Relaxed structures from a DFT study of interstitial H near the interface of SiO2 on the polar faces of 4H-SiC (model 3)

They can include metastable forms and reference structures, such as a clean host or a free molecule. Learned potentials proposed many of the starting structures, and made any amorphous part.

A periodic cell (C182H17O124Si238, charge -1), relaxed in HSE06:
561
Lattice="10.6704 11.089 0 -11.524 11.089 0 -0.2774 0.1456 26.3739" pbc="T T T"
C 4.113 4.495 0.613
C 3.269 7.485 0.594
C 3.686 15.584 0.61
C 2.843 18.575 0.591
C -0.973 3.014 0.738
C -5.593 9.647 0.688
C 5.503 9.646 0.688
C -3.496 11.88 0.683
C 7.601 11.878 0.68
C -6.5 12.616 0.711
C 4.596 12.615 0.709
C -1.4 14.103 0.741
C -4.395 14.856 0.685
C 6.701 14.855 0.683
C 0.034 0.054 0.756
C 1.952 2.184 0.757
C 1.149 5.222 0.754
C -1.807 5.97 0.799
C -4.791 6.711 0.769
C 6.306 6.71 0.77
C 0.329 8.174 0.801
C -2.589 8.98 0.822
C 8.507 8.981 0.822
C -8.69 10.413 0.839
C 2.406 10.413 0.84
C -0.394 11.144 0.758
C 1.524 13.272 0.757
C 0.721 16.31 0.754
C -2.234 17.058 0.801
C -0.098 19.262 0.8
Si -7.816 13.841 1.248
Si 3.281 13.841 1.246
Si 0.722 3.499 1.348
Si -2.255 4.245 1.328
Si 2.86 5.741 1.274
Si -6.091 7.942 1.309
Si 5.005 7.941 1.31
Si -6.915 10.886 1.292
Si 4.181 10.885 1.292
Si -1.757 12.355 1.288
Si 9.34 12.354 1.284
Si -4.792 13.119 1.32
Si 6.304 13.117 1.317
Si 0.294 14.587 1.35
Si -2.682 15.333 1.332
Si -5.683 16.071 1.313
Si 5.414 16.072 1.309
Si 2.432 16.83 1.271
Si -0.111 6.458 1.377
Si -3.074 7.206 1.357
Si 2.025 8.66 1.382
Si -0.873 9.447 1.417
Si -3.926 10.184 1.376
Si 7.171 10.183 1.375
Si -0.538 17.546 1.377
Si -3.501 18.294 1.357
Si 1.598 19.749 1.379
Si -1.3 20.535 1.415
Si -9.903 11.634 1.63
Si 1.193 11.634 1.631
C 0.743 3.499 3.236
C -2.248 4.238 3.218
C 2.881 5.731 3.183
C -3.086 7.217 3.238
C -6.093 7.942 3.203
C 5.004 7.94 3.204
C -3.935 10.163 3.246
C 7.161 10.162 3.244
C -6.932 10.889 3.204
C 4.163 10.887 3.203
C -1.799 12.365 3.208
C 9.298 12.365 3.203
C -4.801 13.111 3.206
C 6.296 13.11 3.202
C 3.29 13.85 3.169
C -7.806 13.85 3.171
C 0.315 14.587 3.238
C -2.675 15.326 3.223
C -5.671 16.068 3.2
C 5.426 16.07 3.196
C 2.454 16.82 3.18
C -3.513 18.305 3.237
C -0.102 6.46 3.256
C 2.036 8.666 3.266
C -0.924 9.427 3.291
C -0.529 17.548 3.257
C 1.61 19.755 3.263
C -1.351 20.514 3.288
C -9.913 11.632 3.417
C 1.183 11.632 3.419
Si 2.455 4.002 3.835
Si -3.527 5.476 3.84
Si 4.579 6.215 3.839
Si -3.09 13.598 3.845
Si 8.008 13.599 3.838
Si -6.092 14.345 3.828
Si 5.005 14.345 3.822
Si 2.027 15.091 3.832
Si -3.954 16.563 3.845
Si 4.152 17.306 3.834
Si 0.306 1.793 3.909
Si -0.538 4.737 3.863
Si 1.607 6.944 3.877
Si -1.376 7.697 3.885
Si -4.379 8.434 3.855
Si 6.717 8.431 3.854
Si -7.358 9.17 3.866
Si 3.739 9.168 3.868
Si -2.222 10.653 3.881
Si 8.875 10.652 3.876
Si -5.227 11.388 3.855
Si 5.869 11.386 3.851
Si -8.183 12.138 3.892
Si 2.913 12.137 3.891
Si -0.121 12.882 3.914
Si -0.965 15.825 3.868
Si 1.18 18.033 3.874
Si -1.804 18.785 3.885
Si 0.337 20.973 3.948
Si 0.764 9.885 3.952
C 2.46 3.999 5.734
C -3.524 5.477 5.732
C 4.585 6.214 5.733
C -4.379 8.431 5.746
C 6.716 8.426 5.743
C -5.225 11.384 5.745
C 5.871 11.382 5.739
C -3.091 13.6 5.739
C 8.006 13.601 5.732
C -6.084 14.344 5.724
C 5.012 14.345 5.717
C 2.033 15.09 5.731
C -3.951 16.563 5.736
C 4.157 17.307 5.727
C 0.317 1.787 5.784
C -0.53 4.741 5.751
C 1.61 6.949 5.765
C -1.38 7.696 5.771
C -7.36 9.175 5.757
C 3.738 9.17 5.76
C 0.759 9.899 5.821
C -2.231 10.647 5.768
C 8.865 10.646 5.762
C -8.197 12.134 5.774
C 2.9 12.133 5.773
C -0.111 12.875 5.79
C -0.957 15.828 5.757
C 1.182 18.04 5.761
C -1.81 18.782 5.77
C 0.331 20.987 5.815
Si 6.294 13.11 6.348
Si 5.436 16.074 6.348
Si 0.753 3.515 6.381
Si -2.237 4.244 6.354
Si 2.887 5.718 6.381
Si -0.097 6.465 6.39
Si -3.092 7.202 6.369
Si -6.086 7.937 6.374
Si 5.013 7.932 6.38
Si 2.04 8.667 6.414
Si -0.956 9.415 6.417
Si 7.153 10.146 6.371
Si -3.943 10.152 6.38
Si -6.927 10.895 6.39
Si 4.17 10.892 6.385
Si -9.916 11.638 6.401
Si 1.182 11.641 6.408
Si -1.816 12.372 6.391
Si 9.282 12.372 6.38
Si -4.802 13.112 6.359
Si -7.783 13.862 6.378
Si 3.313 13.863 6.368
Si 0.329 14.603 6.386
Si -2.666 15.331 6.365
Si -5.66 16.071 6.358
Si 2.459 16.81 6.375
Si -0.524 17.553 6.389
Si -3.522 18.287 6.373
Si 1.613 19.758 6.41
Si -1.385 20.502 6.411
C -2.229 4.249 8.23
C -3.084 7.205 8.249
C 9.286 12.367 8.25
C -4.804 13.109 8.237
C 6.292 13.106 8.226
C 3.307 13.86 8.245
C -2.657 15.334 8.242
C -5.661 16.07 8.24
C 5.434 16.075 8.23
C 0.755 3.515 8.261
C 2.884 5.721 8.268
C -0.09 6.475 8.275
C -6.088 7.934 8.258
C 5.012 7.926 8.266
C 2.036 8.671 8.298
C -0.953 9.419 8.303
C -3.94 10.145 8.266
C 7.154 10.137 8.253
C -6.934 10.893 8.268
C 4.163 10.888 8.262
C -9.923 11.636 8.286
C 1.178 11.641 8.295
C -1.813 12.366 8.262
C -7.79 13.86 8.256
C 0.337 14.602 8.267
C 2.457 16.814 8.26
C -0.516 17.565 8.271
C -3.517 18.289 8.251
C 1.61 19.764 8.293
C -1.383 20.506 8.294
Si -3.944 3.752 8.828
Si 2.03 2.278 8.901
Si -0.955 3.002 8.864
Si 4.159 4.489 8.902
Si 1.181 5.237 8.91
Si -1.798 5.98 8.876
Si -4.79 6.713 8.865
Si 3.307 7.434 8.928
Si 0.329 8.195 8.947
Si -2.655 8.918 8.924
Si -5.652 9.658 8.889
Si 5.445 9.651 8.886
Si -8.639 10.401 8.916
Si 2.458 10.399 8.916
Si -0.537 11.147 8.934
Si 10.558 11.143 8.922
Si -3.522 11.879 8.884
Si 7.579 11.867 8.856
Si -6.513 12.626 8.887
Si 4.575 12.622 8.867
Si 1.615 13.37 8.915
Si -1.375 14.09 8.873
Si -4.374 14.838 8.856
Si 3.724 15.577 8.884
Si 0.754 16.328 8.908
Si -2.225 17.07 8.876
Si -5.217 17.787 8.889
Si 2.879 18.527 8.922
Si -0.096 19.287 8.94
Si -3.083 19.999 8.92
C -0.96 2.992 10.737
C -3.939 3.754 10.686
C -4.78 6.716 10.738
C 7.572 11.854 10.722
C 4.566 12.62 10.746
C -1.366 14.079 10.737
C -4.365 14.84 10.719
C -2.201 17.08 10.744
C 2.018 2.281 10.785
C 1.176 5.24 10.804
C -1.779 5.985 10.756
C 3.299 7.429 10.832
C -2.643 8.909 10.832
C 5.443 9.642 10.765
C -5.653 9.651 10.769
C -8.641 10.407 10.807
C 2.456 10.402 10.805
C -0.542 11.156 10.836
C 10.546 11.151 10.824
C -3.531 11.873 10.76
C -6.523 12.627 10.767
C 1.624 13.375 10.815
C -7.371 15.576 10.791
C 3.717 15.578 10.773
C 0.753 16.332 10.799
C -5.208 17.783 10.77
C 2.873 18.522 10.829
C -0.086 19.307 10.85
C -3.071 19.988 10.825
C 0.337 8.21 10.862
Si -2.222 4.248 11.295
Si -5.225 4.986 11.293
Si 6.293 13.108 11.268
Si -2.633 15.34 11.292
Si 0.728 3.513 11.39
Si -3.074 7.161 11.429
Si -6.073 7.921 11.387
Si 5.026 7.909 11.396
Si -3.944 10.147 11.394
Si 7.154 10.131 11.38
Si -6.923 10.895 11.395
Si 4.173 10.887 11.385
Si -9.93 11.646 11.418
Si 1.181 11.648 11.431
Si -1.857 12.392 11.44
Si 9.233 12.38 11.413
Si -4.804 13.128 11.363
Si -7.8 13.856 11.431
Si 0.316 14.604 11.399
Si -5.642 16.055 11.383
Si -0.512 17.575 11.443
Si -3.496 18.239 11.446
Si 2.876 5.697 11.477
Si -0.085 6.479 11.457
Si -9.047 8.699 11.493
Si 2.052 8.695 11.491
Si -0.947 9.442 11.513
Si 3.335 13.866 11.461
Si 2.443 16.792 11.473
Si -1.379 20.525 11.505
C -2.196 4.261 13.114
C -5.242 4.991 13.104
C 6.289 13.088 13.073
C -2.571 15.365 13.077
C -4.811 13.119 13.2
C -5.654 16.046 13.224
C 0.686 3.523 13.266
C -3.068 7.11 13.35
C -6.065 7.886 13.257
C 5.032 7.881 13.262
C -3.954 10.118 13.261
C 7.14 10.108 13.252
C -6.907 10.885 13.274
C 4.195 10.884 13.266
C -9.94 11.671 13.296
C 1.19 11.681 13.307
C -1.906 12.408 13.345
C 9.175 12.394 13.335
C -7.813 13.849 13.315
C 0.305 14.61 13.269
C -0.475 17.599 13.337
C 2.864 5.676 13.428
C -0.062 6.493 13.373
C -9.011 8.724 13.433
C 2.086 8.724 13.425
C 3.377 13.873 13.437
C 2.441 16.77 13.431
C -3.485 18.193 13.351
C -0.94 9.468 13.468
C -1.37 20.554 13.46
Si 0.229 1.798 13.817
Si -2.818 2.659 13.835
Si 6.753 8.338 13.833
Si -4.35 8.361 13.829
Si -5.2 11.431 13.795
Si 5.902 11.423 13.757
Si -0.183 12.892 13.819
Si 4.208 17.233 13.849
Si -0.591 4.767 13.869
Si -3.564 5.27 13.859
Si 4.638 6.139 13.876
Si -8.189 12.12 13.868
Si 2.938 12.115 13.906
Si -3.2 13.834 13.938
Si -6.034 14.347 13.942
Si 5.223 14.393 13.866
Si -0.979 15.87 13.855
Si 2.375 3.903 13.987
Si 1.655 6.996 14.028
Si -1.381 7.693 14
Si -7.236 9.167 13.963
Si 3.865 9.162 13.957
Si -2.313 10.686 13.986
Si 8.777 10.662 13.979
Si 1.969 15.002 14.031
Si -3.912 16.308 13.957
Si 1.214 18.085 14.031
Si -1.806 18.771 13.987
Si -10.297 9.995 14.052
Si 0.811 10.001 14.056
C -3.935 3.733 15.079
C -3.79 14.991 15.244
O 0.083 1.875 15.429
O -5.093 11.574 15.417
O 6.033 11.658 15.37
O -0.307 12.942 15.43
H -6.29 14.27 15.387
O -0.893 4.846 15.503
O -6.228 5.935 15.457
O 4.815 6.015 15.494
H -1.401 7.658 15.482
O -4.374 8.247 15.452
O 6.714 8.256 15.46
O 2.998 11.934 15.529
O -8.126 11.959 15.496
O -1.048 16.041 15.488
H -1.802 18.748 15.469
O 2.048 3.633 15.627
O -6.852 9.127 15.596
O 4.239 9.152 15.587
O -2.625 10.678 15.623
O 8.464 10.686 15.615
O 1.773 7.198 15.668
O -10.084 10.256 15.697
O 1.018 10.252 15.702
O 1.648 14.71 15.661
O 1.296 18.249 15.68
H -3.932 3.725 16.163
H -4.3 14.843 16.181
Si 7.118 11.106 16.431
Si 1.016 2.658 16.482
Si -5.521 8.734 16.483
Si 5.56 8.747 16.479
Si -3.97 11.075 16.455
Si 0.587 13.742 16.497
Si -9.127 11.278 16.563
Si 1.967 11.27 16.581
Si -0.578 4.895 17.085
Si 4.706 6.074 17.084
Si -0.969 15.99 17.086
Si 4.305 17.13 17.051
Si 1.863 6.771 17.223
Si 1.439 17.834 17.238
O -4.754 9.911 17.292
O 6.309 9.958 17.258
O 1.28 12.548 17.327
O -9.825 12.551 17.309
O 0.016 3.444 17.482
O 0.586 5.888 17.495
O 3.175 5.9 17.519
O -5.843 7.514 17.493
O 5.218 7.557 17.519
O -3.602 12.262 17.465
O 7.49 12.288 17.451
O -0.443 14.508 17.48
O 2.777 16.984 17.479
O 0.222 16.912 17.626
O 2.713 10.546 17.808
O -8.369 10.565 17.788
O 5.092 15.931 17.773
O -6.017 15.972 17.798
O -1.763 5.494 18.023
O -2.167 16.622 17.989
O 1.814 7.872 18.408
O 1.416 18.964 18.4
Si 7.187 12.746 18.945
Si -3.91 12.756 18.943
O -4.478 14.264 18.989
O 6.624 14.258 19.003
Si -5.778 15.199 19.188
Si 5.313 15.185 19.184
Si -1.465 6.277 19.438
O -0.582 7.653 19.435
Si 2.582 10.542 19.418
Si -8.499 10.551 19.399
Si -1.881 17.385 19.413
O -0.996 18.762 19.424
O -7.037 14.28 19.631
O 4.057 14.261 19.619
Si 0.916 8.229 19.716
O -4.986 11.782 19.681
O 6.113 11.767 19.674
Si 0.506 19.325 19.701
O -9.917 9.846 19.822
O 1.163 9.839 19.842
O -2.521 12.688 19.776
O 8.579 12.672 19.769
O -7.249 9.635 19.899
O 3.834 9.627 19.915
O -2.916 6.695 19.992
O -8.442 12.043 20.047
O -3.336 17.806 19.967
O 2.643 12.035 20.061
O -5.1 5.223 20.311
O -5.5 16.308 20.329
O -0.689 5.186 20.367
O -1.131 16.29 20.361
O -5.214 7.874 20.507
O 5.882 7.87 20.506
Si -4.318 6.558 20.767
Si -7.663 13.282 20.75
Si 3.432 13.275 20.75
Si -4.725 17.655 20.76
Si 4.783 8.938 21.027
Si -6.31 8.95 21.021
O 1.373 7.633 21.165
O 0.955 18.731 21.155
Si -5.236 11.702 21.287
Si 5.861 11.691 21.283
Si -2.463 12.774 21.379
Si 8.638 12.759 21.374
O -5.502 10.171 21.734
O 5.592 10.162 21.735
O -6.49 12.639 21.666
O 4.611 12.633 21.658
O -8.589 14.149 21.746
O 2.521 14.156 21.746
O -1.649 3.162 21.806
Si -0.736 4.484 21.817
O -2.078 14.265 21.812
Si -1.161 15.586 21.808
O 3.822 8.14 22.041
O -7.273 8.154 22.035
O -1.405 11.737 22.012
O 9.695 11.725 22.008
O -3.915 12.337 21.975
O 7.184 12.325 21.966
O 2.801 5.708 22.096
O 2.384 16.806 22.089
O -3.979 6.374 22.344
Si 2.48 7.286 22.294
O -4.375 17.486 22.337
Si 2.058 18.383 22.287
O 0.706 4.149 22.431
O 0.288 15.245 22.406
Si 2.306 4.26 22.617
Si 1.884 15.359 22.608
O -1.464 5.517 22.801
O -1.87 16.614 22.813
O -2.334 9.63 23.279
O 8.761 9.626 23.28
Si -2.853 5.986 23.423
Si -3.264 17.081 23.425
Si -1.596 11.061 23.457
Si 9.502 11.055 23.456
O 2.033 7.602 23.858
O 1.611 18.695 23.852
O -11.225 11.044 24.128
O -0.128 11.047 24.128
O 2.708 4.191 24.202
O 2.277 15.288 24.195
O -2.437 7.269 24.291
O -2.856 18.359 24.306
Si -3.026 8.736 24.434
Si -3.454 19.822 24.437
O -3.367 4.924 24.497
O -4.632 8.634 24.54
O 6.464 8.628 24.541
O -2.505 11.908 24.477
O 8.591 11.909 24.471
O -3.792 16.015 24.49
O -6.258 15.2 24.628
O 4.836 15.198 24.625
O -7.123 9.106 24.698
O 3.972 9.103 24.699
O -5.145 11.112 24.689
O 5.953 11.107 24.686
O -4.371 13.525 24.679
O 6.721 13.522 24.676
O 4.077 6.397 24.772
O 3.653 17.488 24.77
Si 3.909 4.815 25.117
Si -7.921 7.729 25.053
Si 3.175 7.727 25.057
Si 3.481 15.906 25.113
Si -5.707 9.678 25.21
Si 5.39 9.674 25.209
Si -3.936 12.085 25.206
Si 7.161 12.081 25.203
Si -4.774 14.969 25.206
Si 6.319 14.964 25.206
Si -10.704 11.488 25.579
Si 0.392 11.489 25.581
O 1.362 1.968 25.731
O 0.934 13.058 25.732
O -2.539 9.405 25.813
O 8.552 9.413 25.812
O -9.356 10.557 25.805
O 1.739 10.557 25.807
H -1.214 3.182 26.015
H 0.817 5.36 26.031
H -5.048 6.859 26.049
H -6.77 12.745 25.987
H 4.325 12.742 25.985
H -1.643 14.271 26.018
H 0.387 16.447 26.031
H -2.054 6.136 26.084
H 6.047 6.857 26.05
H 0.05 8.332 26.079
H -2.482 17.221 26.086
H -0.377 19.418 26.077
